Relaxed structures from a DFT study of NiCp2 adsorbed on Ni/Si-terminated NiSi(111) precovered with 7.8 Ni per nm²

They can include metastable forms and reference structures, such as a clean host or a free molecule. Learned potentials proposed many of the starting structures, and made any amorphous part.

A slab (Ni68Si64), relaxed in rev-vdW-DF2 with the first 68 atoms held:
132
Lattice="12.7812 0 0 -2.3901 12.0786 0 0 0 25" pbc="T T F"
Si 12.391 1.375 6
Si 5.402 4.395 6
Si 11.195 7.415 6
Si 4.207 10.434 6
Ni 7.761 0.351 6.214
Ni 0.773 3.371 6.214
Ni 6.566 6.391 6.214
Ni -0.422 9.41 6.214
Si 2.795 2.331 6.349
Si 8.588 5.351 6.349
Si 1.6 8.37 6.349
Si 7.393 11.39 6.349
Si 8.068 2.721 6.425
Si 1.08 5.741 6.425
Si 6.873 8.76 6.425
Si -0.115 11.78 6.425
Ni 10.09 1.681 6.56
Ni 3.102 4.701 6.56
Ni 8.895 7.721 6.56
Ni 1.907 10.74 6.56
Si 5.46 0.657 6.774
Si 11.253 3.677 6.774
Si 4.265 6.697 6.774
Si 10.058 9.716 6.774
Ni 4.741 2.824 7.511
Ni 10.534 5.844 7.511
Ni 3.546 8.863 7.511
Ni 9.339 11.883 7.511
Ni 1.213 1.257 7.78
Ni 7.007 4.277 7.78
Ni 0.018 7.296 7.78
Ni 5.811 10.316 7.78
Si 7.483 0.404 8.517
Si 0.494 3.424 8.517
Si 6.288 6.443 8.517
Si -0.701 9.463 8.517
Ni 8.646 2.4 8.731
Ni 1.658 5.42 8.731
Ni 7.451 8.439 8.731
Ni 0.463 11.459 8.731
Si 10.668 1.36 8.866
Si 3.16 1.75 8.942
Si 3.68 4.379 8.866
Si 8.953 4.77 8.942
Si 9.473 7.399 8.866
Si 1.965 7.789 8.942
Si 2.485 10.419 8.866
Si 7.758 10.809 8.942
Ni 5.182 0.71 9.077
Ni 10.975 3.73 9.077
Ni 3.987 6.749 9.077
Ni 9.78 9.769 9.077
Si 6.345 2.706 9.291
Si -0.643 5.725 9.291
Si 5.15 8.745 9.291
Si -1.838 11.765 9.291
Ni -0.167 1.853 10.028
Ni 5.627 4.873 10.028
Ni -1.362 7.892 10.028
Ni 4.432 10.912 10.028
Ni 9.087 0.286 10.296
Ni 2.099 3.305 10.296
Ni 7.892 6.325 10.296
Ni 0.903 9.345 10.296
Si 8.368 2.453 11.033
Si 1.38 5.472 11.033
Si 7.173 8.492 11.033
Si 0.185 11.512 11.033
Ni 3.721 1.446 11.289
Ni 9.514 4.466 11.288
Ni 2.525 7.485 11.29
Ni 8.319 10.505 11.288
Si 5.755 0.347 11.41
Si 11.059 0.758 11.421
Si 11.548 3.367 11.41
Si 4.071 3.778 11.421
Si 4.559 6.386 11.41
Si 9.864 6.797 11.421
Si 10.353 9.406 11.41
Si 2.876 9.817 11.421
Ni 6.088 2.733 11.604
Ni -0.9 5.753 11.604
Ni 4.893 8.773 11.604
Ni -2.095 11.793 11.604
Si 1.386 1.769 11.829
Si 7.179 4.789 11.829
Si 0.191 7.808 11.829
Si 5.984 10.828 11.829
Ni 7.68 0.933 12.549
Ni 0.691 3.953 12.549
Ni 6.485 6.973 12.549
Ni -0.504 9.992 12.549
Ni 9.923 2.207 12.667
Ni 2.934 5.225 12.667
Ni 8.728 8.246 12.666
Ni 1.739 11.264 12.667
Ni 5.358 1.075 13.595
Si 3.2 1.57 13.594
Ni 11.152 4.096 13.595
Si 8.995 4.592 13.592
Ni 4.162 7.114 13.595
Si 2.004 7.609 13.595
Ni 9.957 10.135 13.595
Si 7.8 10.633 13.592
Ni 11.596 0.424 13.658
Ni 4.606 3.441 13.657
Ni 10.4 6.463 13.658
Ni 3.41 9.48 13.658
Ni 0.97 1.847 14.064
Si 6.863 2.669 14.071
Ni 6.764 4.865 14.064
Si -0.122 5.69 14.072
Ni -0.227 7.886 14.064
Si 5.667 8.708 14.071
Ni 5.569 10.905 14.064
Si -1.317 11.729 14.072
Si 9.367 0.714 14.406
Si 2.378 3.732 14.406
Si 8.172 6.753 14.406
Si 1.182 9.771 14.405
Si 11.478 2.307 14.878
Si 4.492 5.325 14.877
Si 10.283 8.346 14.878
Si 3.297 11.364 14.877
Ni 9.085 2.854 14.955
Ni 2.1 5.871 14.957
Ni 7.889 8.894 14.954
Ni 0.905 11.91 14.957
Ni 7.297 0.871 15.255
Ni 0.308 3.891 15.255
Ni 6.102 6.91 15.254
Ni -0.888 9.93 15.255

A slab (Ni68Si64), relaxed in rev-vdW-DF2 with the first 68 atoms held:
132
Lattice="12.7812 0 0 -2.3901 12.0786 0 0 0 25" pbc="T T F"
Si 12.391 1.375 6
Si 5.402 4.395 6
Si 11.195 7.415 6
Si 4.207 10.434 6
Ni 7.761 0.351 6.214
Ni 0.773 3.371 6.214
Ni 6.566 6.391 6.214
Ni -0.422 9.41 6.214
Si 2.795 2.331 6.349
Si 8.588 5.351 6.349
Si 1.6 8.37 6.349
Si 7.393 11.39 6.349
Si 8.068 2.721 6.425
Si 1.08 5.741 6.425
Si 6.873 8.76 6.425
Si -0.115 11.78 6.425
Ni 10.09 1.681 6.56
Ni 3.102 4.701 6.56
Ni 8.895 7.721 6.56
Ni 1.907 10.74 6.56
Si 5.46 0.657 6.774
Si 11.253 3.677 6.774
Si 4.265 6.697 6.774
Si 10.058 9.716 6.774
Ni 4.741 2.824 7.511
Ni 10.534 5.844 7.511
Ni 3.546 8.863 7.511
Ni 9.339 11.883 7.511
Ni 1.213 1.257 7.78
Ni 7.007 4.277 7.78
Ni 0.018 7.296 7.78
Ni 5.811 10.316 7.78
Si 7.483 0.404 8.517
Si 0.494 3.424 8.517
Si 6.288 6.443 8.517
Si -0.701 9.463 8.517
Ni 8.646 2.4 8.731
Ni 1.658 5.42 8.731
Ni 7.451 8.439 8.731
Ni 0.463 11.459 8.731
Si 10.668 1.36 8.866
Si 3.16 1.75 8.942
Si 3.68 4.379 8.866
Si 8.953 4.77 8.942
Si 9.473 7.399 8.866
Si 1.965 7.789 8.942
Si 2.485 10.419 8.866
Si 7.758 10.809 8.942
Ni 5.182 0.71 9.077
Ni 10.975 3.73 9.077
Ni 3.987 6.749 9.077
Ni 9.78 9.769 9.077
Si 6.345 2.706 9.291
Si -0.643 5.725 9.291
Si 5.15 8.745 9.291
Si -1.838 11.765 9.291
Ni -0.167 1.853 10.028
Ni 5.627 4.873 10.028
Ni -1.362 7.892 10.028
Ni 4.432 10.912 10.028
Ni 9.087 0.286 10.296
Ni 2.099 3.305 10.296
Ni 7.892 6.325 10.296
Ni 0.903 9.345 10.296
Si 8.368 2.453 11.033
Si 1.38 5.472 11.033
Si 7.173 8.492 11.033
Si 0.185 11.512 11.033
Ni 2.514 7.493 11.241
Ni 3.712 1.461 11.294
Ni 9.504 4.469 11.3
Ni 8.308 10.522 11.333
Si 5.758 0.355 11.415
Si 11.058 0.761 11.428
Si 11.542 3.377 11.414
Si 4.057 3.804 11.441
Si 4.527 6.396 11.382
Si 10.359 9.428 11.388
Si 2.863 9.838 11.398
Si 9.841 6.82 11.454
Ni 6.074 2.721 11.605
Ni -0.925 5.771 11.607
Ni 4.865 8.786 11.555
Ni -2.079 11.829 11.599
Si 1.382 1.8 11.826
Si 7.195 4.728 11.825
Si 0.194 7.808 11.835
Si 5.964 10.808 11.931
Ni 6.494 6.818 12.376
Ni -0.478 9.981 12.545
Ni 7.679 0.927 12.555
Ni 0.669 4.003 12.563
Ni 9.919 2.204 12.666
Ni 2.958 5.31 12.704
Ni 8.734 8.311 12.725
Ni 1.733 11.303 12.652
Si 2.102 7.64 13.534
Ni 10.002 10.272 13.498
Ni 5.354 1.081 13.616
Si 3.184 1.598 13.602
Ni 11.068 4.142 13.576
Si 8.92 4.674 13.64
Ni 4.284 7.296 13.556
Ni 6.461 8.822 13.591
Ni 11.557 0.435 13.674
Ni 4.579 3.462 13.676
Ni 10.311 6.508 13.733
Ni 3.372 9.601 13.669
Si 7.842 10.543 13.785
Ni 0.93 1.902 14.04
Si 6.837 2.717 14.041
Ni 6.689 4.93 14.096
Si -0.223 5.704 14.088
Ni -0.079 7.885 14.108
Si -1.272 11.805 14.082
Ni 5.527 10.956 14.204
Si 9.347 0.712 14.402
Si 2.328 3.779 14.4
Si 7.948 6.91 14.353
Si 1.213 9.819 14.402
Si 10.543 8.489 14.599
Si 11.418 2.333 14.848
Si 4.393 5.395 14.791
Ni 9.046 2.876 14.93
Ni 1.965 5.927 14.926
Si 3.279 11.443 15.018
Ni 0.958 11.955 14.983
Ni 0.236 3.901 15.247
Si 4.935 8.956 15.21
Ni 7.292 0.957 15.287
Ni 5.933 6.971 15.327
Ni -0.809 10.028 15.268

A slab (Ni68Si64), relaxed in rev-vdW-DF2 with the first 68 atoms held:
132
Lattice="12.7812 0 0 -2.3901 12.0786 0 0 0 25" pbc="T T F"
Si 12.391 1.375 6
Si 5.402 4.395 6
Si 11.195 7.415 6
Si 4.207 10.434 6
Ni 7.761 0.351 6.214
Ni 0.773 3.371 6.214
Ni 6.566 6.391 6.214
Ni -0.422 9.41 6.214
Si 2.795 2.331 6.349
Si 8.588 5.351 6.349
Si 1.6 8.37 6.349
Si 7.393 11.39 6.349
Si 8.068 2.721 6.425
Si 1.08 5.741 6.425
Si 6.873 8.76 6.425
Si -0.115 11.78 6.425
Ni 10.09 1.681 6.56
Ni 3.102 4.701 6.56
Ni 8.895 7.721 6.56
Ni 1.907 10.74 6.56
Si 5.46 0.657 6.774
Si 11.253 3.677 6.774
Si 4.265 6.697 6.774
Si 10.058 9.716 6.774
Ni 4.741 2.824 7.511
Ni 10.534 5.844 7.511
Ni 3.546 8.863 7.511
Ni 9.339 11.883 7.511
Ni 1.213 1.257 7.78
Ni 7.007 4.277 7.78
Ni 0.018 7.296 7.78
Ni 5.811 10.316 7.78
Si 7.483 0.404 8.517
Si 0.494 3.424 8.517
Si 6.288 6.443 8.517
Si -0.701 9.463 8.517
Ni 8.646 2.4 8.731
Ni 1.658 5.42 8.731
Ni 7.451 8.439 8.731
Ni 0.463 11.459 8.731
Si 10.668 1.36 8.866
Si 3.16 1.75 8.942
Si 3.68 4.379 8.866
Si 8.953 4.77 8.942
Si 9.473 7.399 8.866
Si 1.965 7.789 8.942
Si 2.485 10.419 8.866
Si 7.758 10.809 8.942
Ni 5.182 0.71 9.077
Ni 10.975 3.73 9.077
Ni 3.987 6.749 9.077
Ni 9.78 9.769 9.077
Si 6.345 2.706 9.291
Si -0.643 5.725 9.291
Si 5.15 8.745 9.291
Si -1.838 11.765 9.291
Ni -0.167 1.853 10.028
Ni 5.627 4.873 10.028
Ni -1.362 7.892 10.028
Ni 4.432 10.912 10.028
Ni 9.087 0.286 10.296
Ni 2.099 3.305 10.296
Ni 7.892 6.325 10.296
Ni 0.903 9.345 10.296
Si 8.368 2.453 11.033
Si 1.38 5.472 11.033
Si 7.173 8.492 11.033
Si 0.185 11.512 11.033
Ni 2.523 7.487 11.247
Ni 8.342 10.49 11.238
Ni 3.7 1.458 11.279
Si 5.75 0.371 11.401
Si 11.062 0.744 11.407
Si 11.502 3.39 11.413
Si 4.03 3.829 11.397
Ni 9.453 4.494 11.428
Si 9.844 6.808 11.421
Si 10.392 9.409 11.414
Ni 6 2.739 11.521
Si 4.569 6.402 11.454
Si 2.882 9.818 11.462
Ni -0.904 5.772 11.61
Ni 4.892 8.759 11.567
Ni -2.086 11.785 11.589
Si 1.381 1.77 11.84
Si 0.216 7.813 11.84
Si 6.001 10.77 11.848
Si 7.048 4.872 11.927
Ni 7.712 0.792 12.482
Ni 0.663 3.958 12.533
Ni 6.499 7.026 12.554
Ni -0.443 10.003 12.56
Ni 9.934 2.174 12.673
Ni 2.921 5.321 12.681
Ni 8.746 8.302 12.671
Ni 1.801 11.321 12.704
Ni 7.693 3.151 13.251
Ni 5.41 1.304 13.544
Si 7.9 10.682 13.514
Ni 11.667 0.461 13.634
Si 3.223 1.601 13.594
Ni 4.495 3.571 13.644
Ni 11.095 4.138 13.598
Ni 10.398 6.525 13.637
Si 2.155 7.599 13.565
Ni 10.04 10.165 13.586
Ni 3.545 9.439 13.707
Ni 4.352 7.002 13.797
Si 8.977 4.788 13.989
Si -0.149 5.708 14.034
Ni 1.006 1.877 14.092
Ni -0.121 7.896 14.075
Si -1.267 11.755 14.081
Si 5.822 8.628 14.178
Ni 5.721 10.869 14.153
Ni 6.488 5.147 14.258
Si 9.468 0.718 14.441
Si 2.299 3.795 14.367
Si 8.004 6.941 14.438
Si 1.284 9.764 14.409
Si 3.489 11.492 14.601
Si 11.577 2.326 14.868
Si 10.324 8.386 14.885
Ni 0.918 11.912 14.933
Ni 7.37 1.097 15.012
Si 6.275 2.993 15.014
Ni 2.017 5.933 15.003
Ni 7.986 9.062 14.992
Ni 9.366 2.86 15.093
Si 4.244 5.252 15.16
Ni -0.809 9.94 15.242
Ni 0.283 3.953 15.281

A slab (C10H10Ni69Si64), relaxed in rev-vdW-DF2 with the first 68 atoms held:
153
Lattice="12.7812 0 0 -2.3901 12.0786 0 0 0 27.5" pbc="T T F"
Si 12.391 1.375 6
Si 5.402 4.395 6
Si 11.195 7.415 6
Si 4.207 10.434 6
Ni 7.761 0.351 6.214
Ni 0.773 3.371 6.214
Ni 6.566 6.391 6.214
Ni -0.422 9.41 6.214
Si 2.795 2.331 6.349
Si 8.588 5.351 6.349
Si 1.6 8.37 6.349
Si 7.393 11.39 6.349
Si 8.068 2.721 6.425
Si 1.08 5.741 6.425
Si 6.873 8.76 6.425
Si -0.115 11.78 6.425
Ni 10.09 1.681 6.56
Ni 3.102 4.701 6.56
Ni 8.895 7.721 6.56
Ni 1.907 10.74 6.56
Si 5.46 0.657 6.774
Si 11.253 3.677 6.774
Si 4.265 6.697 6.774
Si 10.058 9.716 6.774
Ni 4.741 2.824 7.511
Ni 10.534 5.844 7.511
Ni 3.546 8.863 7.511
Ni 9.339 11.883 7.511
Ni 1.213 1.257 7.78
Ni 7.007 4.277 7.78
Ni 0.018 7.296 7.78
Ni 5.811 10.316 7.78
Si 7.483 0.404 8.517
Si 0.494 3.424 8.517
Si 6.288 6.443 8.517
Si -0.701 9.463 8.517
Ni 8.646 2.4 8.731
Ni 1.658 5.42 8.731
Ni 7.451 8.439 8.731
Ni 0.463 11.459 8.731
Si 10.668 1.36 8.866
Si 3.16 1.75 8.942
Si 3.68 4.379 8.866
Si 8.953 4.77 8.942
Si 9.473 7.399 8.866
Si 1.965 7.789 8.942
Si 2.485 10.419 8.866
Si 7.758 10.809 8.942
Ni 5.182 0.71 9.077
Ni 10.975 3.73 9.077
Ni 3.987 6.749 9.077
Ni 9.78 9.769 9.077
Si 6.345 2.706 9.291
Si -0.643 5.725 9.291
Si 5.15 8.745 9.291
Si -1.838 11.765 9.291
Ni -0.167 1.853 10.028
Ni 5.627 4.873 10.028
Ni -1.362 7.892 10.028
Ni 4.432 10.912 10.028
Ni 9.087 0.286 10.296
Ni 2.099 3.305 10.296
Ni 7.892 6.325 10.296
Ni 0.903 9.345 10.296
Si 8.368 2.453 11.033
Si 1.38 5.472 11.033
Si 7.173 8.492 11.033
Si 0.185 11.512 11.033
Ni 3.721 1.445 11.283
Ni 9.509 4.471 11.318
Ni 2.526 7.485 11.296
Ni 8.314 10.508 11.292
Si 5.743 0.332 11.402
Si 11.049 0.775 11.437
Si 11.541 3.366 11.412
Si 4.072 3.775 11.412
Si 4.558 6.385 11.408
Si 9.864 6.801 11.423
Si 10.345 9.405 11.414
Si 2.876 9.815 11.422
Ni 6.084 2.724 11.588
Ni -0.899 5.758 11.602
Ni 4.889 8.77 11.605
Ni -2.103 11.794 11.601
Si 1.391 1.763 11.827
Si 7.192 4.784 11.823
Si 0.191 7.809 11.825
Si 5.985 10.817 11.824
Ni 7.671 0.933 12.535
Ni 0.697 3.942 12.545
Ni 6.479 6.971 12.543
Ni -0.511 9.993 12.544
Ni 9.904 2.238 12.725
Ni 2.939 5.217 12.662
Ni 8.72 8.244 12.671
Ni 1.733 11.259 12.665
Ni 5.376 1.05 13.591
Si 3.223 1.552 13.587
Ni 4.615 3.423 13.643
Ni 11.165 4.134 13.576
Ni 4.154 7.117 13.591
Si 1.994 7.608 13.602
Ni 9.959 10.113 13.614
Si 7.786 10.562 13.604
Ni 11.582 0.388 13.666
Si 8.984 4.518 13.68
Ni 10.377 6.452 13.66
Ni 3.397 9.48 13.666
Si 6.889 2.656 13.974
Ni 6.731 4.849 14.03
Ni 1.008 1.817 14.07
Si -0.12 5.708 14.082
Ni -0.246 7.895 14.053
Si 5.658 8.713 14.09
Ni 5.52 10.915 14.056
Si -1.316 11.703 14.079
Si 9.324 0.653 14.271
Si 2.404 3.715 14.401
Si 8.154 6.719 14.375
Si 1.165 9.773 14.398
Si 11.577 2.324 14.769
Si 4.481 5.311 14.864
Ni 2.111 5.859 14.95
Si 10.278 8.324 14.904
Si 3.277 11.361 14.909
Ni 7.893 8.843 14.982
Ni 0.905 11.907 14.968
Ni 9.201 2.749 15.103
Ni 0.344 3.901 15.231
Ni 6.093 6.889 15.234
Ni 7.293 0.897 15.329
Ni -0.892 9.915 15.28
C 8.707 3.517 17.037
C 9.066 2.139 17.101
H 6.689 4.527 17.137
H 5.634 2.034 17.182
C 6.692 2.286 17.241
H 9.394 4.35 17.189
C 7.263 3.609 17.257
C 7.822 1.373 17.36
H 10.039 1.766 17.417
H 7.788 0.318 17.64
Ni 7.351 2.638 19.043
H 7.868 4.981 20.519
C 7.573 3.94 20.633
H 5.32 4.062 20.551
C 6.212 3.452 20.664
C 6.256 2.052 20.835
C 8.451 2.834 20.819
H 5.404 1.379 20.867
C 7.637 1.661 20.884
H 9.536 2.871 20.866
H 8.001 0.641 20.988

A slab (C10H10Ni69Si64), relaxed in rev-vdW-DF2 with the first 68 atoms held:
153
Lattice="12.7812 0 0 -2.3901 12.0786 0 0 0 27.5" pbc="T T F"
Si 12.391 1.375 6
Si 5.402 4.395 6
Si 11.195 7.415 6
Si 4.207 10.434 6
Ni 7.761 0.351 6.214
Ni 0.773 3.371 6.214
Ni 6.566 6.391 6.214
Ni -0.422 9.41 6.214
Si 2.795 2.331 6.349
Si 8.588 5.351 6.349
Si 1.6 8.37 6.349
Si 7.393 11.39 6.349
Si 8.068 2.721 6.425
Si 1.08 5.741 6.425
Si 6.873 8.76 6.425
Si -0.115 11.78 6.425
Ni 10.09 1.681 6.56
Ni 3.102 4.701 6.56
Ni 8.895 7.721 6.56
Ni 1.907 10.74 6.56
Si 5.46 0.657 6.774
Si 11.253 3.677 6.774
Si 4.265 6.697 6.774
Si 10.058 9.716 6.774
Ni 4.741 2.824 7.511
Ni 10.534 5.844 7.511
Ni 3.546 8.863 7.511
Ni 9.339 11.883 7.511
Ni 1.213 1.257 7.78
Ni 7.007 4.277 7.78
Ni 0.018 7.296 7.78
Ni 5.811 10.316 7.78
Si 7.483 0.404 8.517
Si 0.494 3.424 8.517
Si 6.288 6.443 8.517
Si -0.701 9.463 8.517
Ni 8.646 2.4 8.731
Ni 1.658 5.42 8.731
Ni 7.451 8.439 8.731
Ni 0.463 11.459 8.731
Si 10.668 1.36 8.866
Si 3.16 1.75 8.942
Si 3.68 4.379 8.866
Si 8.953 4.77 8.942
Si 9.473 7.399 8.866
Si 1.965 7.789 8.942
Si 2.485 10.419 8.866
Si 7.758 10.809 8.942
Ni 5.182 0.71 9.077
Ni 10.975 3.73 9.077
Ni 3.987 6.749 9.077
Ni 9.78 9.769 9.077
Si 6.345 2.706 9.291
Si -0.643 5.725 9.291
Si 5.15 8.745 9.291
Si -1.838 11.765 9.291
Ni -0.167 1.853 10.028
Ni 5.627 4.873 10.028
Ni -1.362 7.892 10.028
Ni 4.432 10.912 10.028
Ni 9.087 0.286 10.296
Ni 2.099 3.305 10.296
Ni 7.892 6.325 10.296
Ni 0.903 9.345 10.296
Si 8.368 2.453 11.033
Si 1.38 5.472 11.033
Si 7.173 8.492 11.033
Si 0.185 11.512 11.033
Ni 3.724 1.444 11.288
Ni 9.501 4.479 11.288
Ni 2.524 7.487 11.296
Ni 8.325 10.489 11.307
Si 5.763 0.351 11.403
Si 11.074 0.742 11.416
Si 11.536 3.372 11.383
Si 4.07 3.775 11.42
Si 4.557 6.374 11.403
Si 2.87 9.82 11.412
Si 9.822 6.835 11.463
Si 10.348 9.39 11.465
Ni 6.084 2.733 11.6
Ni -0.92 5.772 11.592
Ni 4.88 8.764 11.575
Ni -2.089 11.772 11.603
Si 1.388 1.757 11.826
Si 7.163 4.786 11.845
Si 0.188 7.816 11.834
Si 6.003 10.822 11.804
Ni 7.683 0.942 12.54
Ni 0.681 3.943 12.527
Ni 9.938 2.191 12.643
Ni 6.475 6.974 12.562
Ni -0.486 9.995 12.551
Ni 2.925 5.216 12.66
Ni 1.752 11.275 12.664
Ni 8.672 8.278 12.815
Ni 11.12 4.136 13.533
Ni 5.358 1.106 13.575
Si 3.207 1.589 13.59
Si 8.965 4.632 13.584
Ni 4.156 7.099 13.571
Si 2.006 7.624 13.605
Ni 3.428 9.481 13.641
Si 7.836 10.563 13.635
Ni 11.612 0.37 13.652
Ni 4.607 3.477 13.668
Ni 10.388 6.517 13.669
Ni 10.019 10.075 13.705
Si 5.7 8.694 13.91
Si -0.103 5.719 13.969
Ni 5.552 10.898 13.992
Ni 0.979 1.836 14.061
Si 6.841 2.73 14.062
Ni 6.734 4.951 14.115
Ni -0.222 7.915 14.083
Si -1.297 11.716 14.085
Si 9.382 0.689 14.353
Si 2.38 3.734 14.412
Si 1.209 9.787 14.405
Si 8.189 6.744 14.556
Si 11.482 2.314 14.768
Si 3.296 11.381 14.843
Ni 9.073 2.841 14.889
Si 4.477 5.356 14.921
Ni 2.098 5.874 14.948
Ni 0.916 11.929 14.954
Si 10.368 8.325 15.084
Ni 7.309 0.882 15.173
Ni 0.288 3.913 15.177
Ni 7.903 8.942 15.178
Ni -0.814 9.96 15.323
Ni 6.042 7.014 15.409
H 11.174 5.147 16.01
H 5.963 10.656 16.38
C 6.359 9.682 16.667
Ni 9.175 7.083 16.764
H 4.443 8.483 16.802
C 5.533 8.477 16.85
C 10.644 5.528 16.876
H 8.858 4.16 16.976
C 7.632 9.462 17.197
C 9.43 4.991 17.396
H 8.373 10.23 17.418
C 6.341 7.5 17.467
H -0.79 7.181 17.587
C 11.085 6.596 17.724
C 7.678 8.096 17.724
H 5.977 6.616 17.991
C 9.088 5.756 18.526
C 10.119 6.751 18.733
H 8.034 8.011 18.753
H 8.196 5.631 19.135
H 10.13 7.501 19.52

A slab (C10H10Ni69Si64), relaxed in rev-vdW-DF2 with the first 68 atoms held:
153
Lattice="12.7812 0 0 -2.3901 12.0786 0 0 0 27.5" pbc="T T F"
Si 12.391 1.375 6
Si 5.402 4.395 6
Si 11.195 7.415 6
Si 4.207 10.434 6
Ni 7.761 0.351 6.214
Ni 0.773 3.371 6.214
Ni 6.566 6.391 6.214
Ni -0.422 9.41 6.214
Si 2.795 2.331 6.349
Si 8.588 5.351 6.349
Si 1.6 8.37 6.349
Si 7.393 11.39 6.349
Si 8.068 2.721 6.425
Si 1.08 5.741 6.425
Si 6.873 8.76 6.425
Si -0.115 11.78 6.425
Ni 10.09 1.681 6.56
Ni 3.102 4.701 6.56
Ni 8.895 7.721 6.56
Ni 1.907 10.74 6.56
Si 5.46 0.657 6.774
Si 11.253 3.677 6.774
Si 4.265 6.697 6.774
Si 10.058 9.716 6.774
Ni 4.741 2.824 7.511
Ni 10.534 5.844 7.511
Ni 3.546 8.863 7.511
Ni 9.339 11.883 7.511
Ni 1.213 1.257 7.78
Ni 7.007 4.277 7.78
Ni 0.018 7.296 7.78
Ni 5.811 10.316 7.78
Si 7.483 0.404 8.517
Si 0.494 3.424 8.517
Si 6.288 6.443 8.517
Si -0.701 9.463 8.517
Ni 8.646 2.4 8.731
Ni 1.658 5.42 8.731
Ni 7.451 8.439 8.731
Ni 0.463 11.459 8.731
Si 10.668 1.36 8.866
Si 3.16 1.75 8.942
Si 3.68 4.379 8.866
Si 8.953 4.77 8.942
Si 9.473 7.399 8.866
Si 1.965 7.789 8.942
Si 2.485 10.419 8.866
Si 7.758 10.809 8.942
Ni 5.182 0.71 9.077
Ni 10.975 3.73 9.077
Ni 3.987 6.749 9.077
Ni 9.78 9.769 9.077
Si 6.345 2.706 9.291
Si -0.643 5.725 9.291
Si 5.15 8.745 9.291
Si -1.838 11.765 9.291
Ni -0.167 1.853 10.028
Ni 5.627 4.873 10.028
Ni -1.362 7.892 10.028
Ni 4.432 10.912 10.028
Ni 9.087 0.286 10.296
Ni 2.099 3.305 10.296
Ni 7.892 6.325 10.296
Ni 0.903 9.345 10.296
Si 8.368 2.453 11.033
Si 1.38 5.472 11.033
Si 7.173 8.492 11.033
Si 0.185 11.512 11.033
Ni 3.719 1.45 11.306
Ni 9.513 4.467 11.293
Ni 2.523 7.487 11.292
Ni 8.318 10.504 11.279
Si 5.753 0.346 11.42
Si 11.06 0.755 11.414
Si 11.547 3.367 11.406
Si 4.073 3.777 11.421
Si 4.554 6.384 11.415
Si 9.862 6.799 11.424
Si 10.343 9.395 11.409
Si 2.872 9.832 11.432
Ni 6.09 2.734 11.604
Ni -0.904 5.754 11.607
Ni 4.888 8.772 11.602
Ni -2.1 11.781 11.589
Si 1.393 1.765 11.823
Si 7.179 4.788 11.826
Si 0.192 7.799 11.824
Si 5.987 10.823 11.827
Ni 0.689 3.95 12.544
Ni 6.481 6.972 12.544
Ni -0.507 9.99 12.539
Ni 7.687 0.925 12.55
Ni 9.928 2.199 12.662
Ni 2.932 5.218 12.672
Ni 8.722 8.249 12.67
Ni 1.724 11.301 12.698
Ni 11.605 0.401 13.644
Ni 5.373 1.099 13.604
Si 3.196 1.487 13.644
Ni 11.144 4.103 13.585
Si 8.986 4.593 13.599
Ni 4.17 7.095 13.613
Si 1.999 7.534 13.599
Ni 9.982 10.109 13.609
Si 7.821 10.609 13.584
Ni 4.588 3.425 13.658
Ni 10.388 6.468 13.67
Ni 3.402 9.451 13.667
Ni 0.956 1.829 14.042
Si -1.295 11.722 13.989
Si 6.873 2.683 14.079
Ni 6.75 4.872 14.057
Si -0.133 5.695 14.092
Ni -0.262 7.896 14.055
Si 5.68 8.686 14.079
Ni 5.6 10.881 14.068
Si 1.16 9.721 14.256
Si 9.392 0.698 14.401
Si 2.371 3.692 14.383
Si 8.158 6.757 14.4
Si 11.475 2.298 14.848
Si 3.377 11.372 14.811
Ni 9.099 2.845 14.947
Si 4.49 5.302 14.896
Si 10.282 8.345 14.926
Ni 2.103 5.817 14.98
Ni 7.905 8.891 14.971
Ni 0.966 11.794 15.091
Ni 7.332 0.877 15.239
Ni 0.304 3.871 15.23
Ni 6.1 6.897 15.277
Ni -0.847 9.972 15.323
C 0.647 11.579 17.099
C -0.453 10.597 17.207
H 2.978 1.752 17.346
C 2.441 0.804 17.393
H 0.288 1.485 17.385
C 1.015 0.678 17.458
H 1.643 11.322 17.465
C -1.654 11.354 17.548
H -0.265 9.597 17.617
H 10.131 10.921 17.628
Ni 1.659 0.133 19.212
H 3.009 2.142 20.747
C 2.404 1.243 20.843
H 1.561 11.68 20.808
C 0.517 11.973 20.869
C 0.987 1.202 20.988
H 0.319 2.058 20.996
H -0.568 10.017 21.012
C -0.599 11.102 20.976
C -1.789 11.915 21.032
H 9.974 11.539 21.1
